First-principles data

| Formula | System | Method | Remark | X-ray absorption cross-section σ at O K-edge peak 1 of 3 [Mb] | Oxygen K-edge photoabsorption cross section at peak 2 of 3 [Mb] | Oxygen K-edge X-ray absorption cross section at peak 3 of 3 [Mb] |
|---|---|---|---|---|---|---|
| InGaZnO$_{4}$ with an amorphous structure | O atom (neighbours Ga at 1.88 Å (which has 4 O), Ga at 2.01 Å (5 O), Zn at 2.08 Å (5 O), In at 2.19 Å (6 O)), defect-free, melt-quenched sample 6, broadened by 1 eV, energy scale aligned to the experimental peak of ZnO | LAK with a full core hole on r²SCAN geometries | not checked against measurements; a learned potential made the glass | 1.05 | 0.66 | 0.57 |